Crystal  System  Method  Rh off-site displacement Δr [Å]
diamond (C)  rhodium substitutional, defect charge of +1  DFT-r2SCAN  0.00